{"compound": "La3SbPO", "space_group": "P21/m", "method": "r2SCAN+rVV10", "mean Bader basin volume (La) [Å³]": 25.4, "mean Bader basin volume (Sb) [Å³]": 49.6, "mean Bader basin volume (P) [Å³]": 34.8, "mean Bader basin volume (O) [Å³]": 14.1}
{"compound": "LaCuIn2", "space_group": "I4/mmm, no. 139", "method": "DFT (r2SCAN)", "mean Bader basin volume (La) [Å³]": 22.5, "mean Bader basin volume (Cu) [Å³]": 18.1, "mean Bader basin volume (In) [Å³]": 27.3}
{"compound": "ordered Sn0.5Ge0.5S", "space_group": "P2_1/m, no. 11", "method": "r2SCAN+rVV10", "mean Bader basin volume (Sn) [Å³]": 22.3, "mean Bader basin volume (Ge) [Å³]": 18.8, "mean Bader basin volume (S) [Å³]": 25.3}
{"compound": "YPd4ZnAl2", "space_group": "R-3m, no. 166", "method": "DFT (r2SCAN)", "mean Bader basin volume (Y) [Å³]": 15.6, "mean Bader basin volume (Pd) [Å³]": 22.6, "mean Bader basin volume (Zn) [Å³]": 10.7, "mean Bader basin volume (Al) [Å³]": 8.1}
{"compound": "CrPdPt2", "space_group": "P4/mmm, no. 123", "method": "DFT (r2SCAN)", "mean Bader basin volume (Cr) [Å³]": 9.8, "mean Bader basin volume (Pd) [Å³]": 14.7, "mean Bader basin volume (Pt) [Å³]": 17.4}
{"compound": "MnIr2Ga8", "space_group": "C2/m, no. 12", "method": "DFT (r2SCAN)", "mean Bader basin volume (Mn) [Å³]": 12.9, "mean Bader basin volume (Ir) [Å³]": 23.5, "mean Bader basin volume (Ga) [Å³]": 17.0}
{"compound": "Rb2(N3)Br", "space_group": "P4/mbm, no. 127", "method": "r2SCAN+rVV10", "mean Bader basin volume (Rb) [Å³]": 26.6, "mean Bader basin volume (N) [Å³]": 14.4, "mean Bader basin volume (Br) [Å³]": 42.5}
{"compound": "Ca5Ga2P6", "space_group": "Pbam", "method": "DFT (r2SCAN)", "mean Bader basin volume (Ca) [Å³]": 13.6, "mean Bader basin volume (Ga) [Å³]": 15.6, "mean Bader basin volume (P) [Å³]": 31.0}
{"compound": "trizinc diarsenate (Zn3(AsO4)2)", "space_group": "P2_1/c, no. 14", "method": "DFT (r2SCAN)", "mean Bader basin volume (Zn) [Å³]": 10.0, "mean Bader basin volume (As) [Å³]": 7.8, "mean Bader basin volume (O) [Å³]": 15.4}
{"compound": "K3GdP2S8", "space_group": "P2_1, no. 4", "method": "r2SCAN+rVV10", "mean Bader basin volume (K) [Å³]": 21.4, "mean Bader basin volume (Gd) [Å³]": 16.6, "mean Bader basin volume (P) [Å³]": 9.7, "mean Bader basin volume (S) [Å³]": 31.3}
{"compound": "Mg5Ag4Ge", "space_group": "P4/mmm", "method": "DFT (r2SCAN)", "mean Bader basin volume (Mg) [Å³]": 6.3, "mean Bader basin volume (Ag) [Å³]": 29.8, "mean Bader basin volume (Ge) [Å³]": 31.1}
{"compound": "ScNiRuIn", "space_group": "F-43m, no. 216", "method": "DFT (r2SCAN)", "mean Bader basin volume (Sc) [Å³]": 10.0, "mean Bader basin volume (Ni) [Å³]": 15.5, "mean Bader basin volume (Ru) [Å³]": 20.6, "mean Bader basin volume (In) [Å³]": 16.9}
{"compound": "Zr4Ru7Si6", "space_group": "Im-3m, no. 229", "method": "DFT (r2SCAN)", "mean Bader basin volume (Zr) [Å³]": 12.6, "mean Bader basin volume (Ru) [Å³]": 17.2, "mean Bader basin volume (Si) [Å³]": 14.6}
{"compound": "graftonite-type trimanganese bis(orthophosphate)", "method": "r2SCAN+U", "mean Bader basin volume (Mn) [Å³]": 11.3, "mean Bader basin volume (P) [Å³]": 2.7, "mean Bader basin volume (O) [Å³]": 14.6}
{"compound": "K2ThMo3O12", "space_group": "C2/c, no. 15", "method": "DFT (r2SCAN)", "mean Bader basin volume (K) [Å³]": 19.2, "mean Bader basin volume (Th) [Å³]": 17.1, "mean Bader basin volume (Mo) [Å³]": 10.2, "mean Bader basin volume (O) [Å³]": 16.0}
{"compound": "Ce2Ni7-type Y2Ni7", "method": "DFT (r2SCAN)", "mean Bader basin volume (Y) [Å³]": 14.2, "mean Bader basin volume (Ni) [Å³]": 13.7}
{"compound": "Na4Ga3Ge3O12Cl sodalite", "method": "DFT (r2SCAN)", "mean Bader basin volume (Na) [Å³]": 9.6, "mean Bader basin volume (Ga) [Å³]": 9.1, "mean Bader basin volume (Ge) [Å³]": 8.1, "mean Bader basin volume (O) [Å³]": 18.9, "mean Bader basin volume (Cl) [Å³]": 44.6}
{"compound": "WNi", "space_group": "P21/m", "method": "DFT (r2SCAN)", "mean Bader basin volume (W) [Å³]": 14.7, "mean Bader basin volume (Ni) [Å³]": 11.4}
{"compound": "Ni3RhAs8", "space_group": "P2/m, no. 10", "method": "DFT (r2SCAN)", "mean Bader basin volume (Ni) [Å³]": 11.6, "mean Bader basin volume (Rh) [Å³]": 16.2, "mean Bader basin volume (As) [Å³]": 18.6}
{"compound": "LiAg3O2", "space_group": "Ibam", "method": "DFT (r2SCAN)", "mean Bader basin volume (Li) [Å³]": 3.1, "mean Bader basin volume (Ag) [Å³]": 18.3, "mean Bader basin volume (O) [Å³]": 13.0}
{"compound": "Sr2CaAlGe2", "space_group": "Ibam", "method": "DFT (r2SCAN)", "mean Bader basin volume (Sr) [Å³]": 24.3, "mean Bader basin volume (Ca) [Å³]": 16.8, "mean Bader basin volume (Al) [Å³]": 12.8, "mean Bader basin volume (Ge) [Å³]": 48.1}
{"compound": "BaPtV2O8", "space_group": "P-3", "method": "DFT (r2SCAN)", "mean Bader basin volume (Ba) [Å³]": 24.1, "mean Bader basin volume (Pt) [Å³]": 12.0, "mean Bader basin volume (V) [Å³]": 7.7, "mean Bader basin volume (O) [Å³]": 15.2}
{"compound": "Sc5TaC4", "space_group": "C2/m", "method": "DFT (r2SCAN)", "mean Bader basin volume (Sc) [Å³]": 12.2, "mean Bader basin volume (Ta) [Å³]": 11.6, "mean Bader basin volume (C) [Å³]": 16.2}
{"compound": "Au4Al", "space_group": "I4/m, no. 87", "method": "DFT (r2SCAN)", "mean Bader basin volume (Au) [Å³]": 19.9, "mean Bader basin volume (Al) [Å³]": 5.5}
{"compound": "Ni2ZnB", "space_group": "C2/m, no. 12", "method": "DFT (r2SCAN)", "mean Bader basin volume (Ni) [Å³]": 10.4, "mean Bader basin volume (Zn) [Å³]": 11.8, "mean Bader basin volume (B) [Å³]": 6.8}
{"compound": "La21Mn8C12Bi7", "space_group": "Fm-3m, no. 225", "method": "DFT (r2SCAN)", "mean Bader basin volume (La) [Å³]": 25.1, "mean Bader basin volume (Mn) [Å³]": 14.4, "mean Bader basin volume (C) [Å³]": 16.1, "mean Bader basin volume (Bi) [Å³]": 48.7}
{"compound": "Na3CdIn3Cl8", "space_group": "R-3m, no. 166", "method": "r2SCAN+rVV10", "mean Bader basin volume (Na) [Å³]": 9.1, "mean Bader basin volume (Cd) [Å³]": 15.9, "mean Bader basin volume (In) [Å³]": 30.2, "mean Bader basin volume (Cl) [Å³]": 32.5}
{"compound": "MgHf2MnIr2Al2", "space_group": "P-4m2, no. 115", "method": "DFT (r2SCAN)", "mean Bader basin volume (Mg) [Å³]": 5.4, "mean Bader basin volume (Hf) [Å³]": 13.8, "mean Bader basin volume (Mn) [Å³]": 13.7, "mean Bader basin volume (Ir) [Å³]": 31.5, "mean Bader basin volume (Al) [Å³]": 9.5}
{"compound": "Rb2PaUS6", "space_group": "Fm-3m, no. 225", "method": "r2SCAN+rVV10", "mean Bader basin volume (Rb) [Å³]": 28.1, "mean Bader basin volume (Pa) [Å³]": 18.5, "mean Bader basin volume (U) [Å³]": 18.2, "mean Bader basin volume (S) [Å³]": 31.7}
{"compound": "CaNi2As2", "space_group": "I4/mmm", "method": "DFT (r2SCAN)", "mean Bader basin volume (Ca) [Å³]": 13.2, "mean Bader basin volume (Ni) [Å³]": 13.4, "mean Bader basin volume (As) [Å³]": 20.8}
{"compound": "Ti5Ta5P6", "space_group": "Amm2, no. 38", "method": "DFT (r2SCAN)", "mean Bader basin volume (Ti) [Å³]": 9.6, "mean Bader basin volume (Ta) [Å³]": 15.4, "mean Bader basin volume (P) [Å³]": 17.9}
{"compound": "YScRuRh", "space_group": "P4mm, no. 99", "method": "DFT (r2SCAN)", "mean Bader basin volume (Y) [Å³]": 14.1, "mean Bader basin volume (Sc) [Å³]": 10.3, "mean Bader basin volume (Ru) [Å³]": 23.8, "mean Bader basin volume (Rh) [Å³]": 23.8}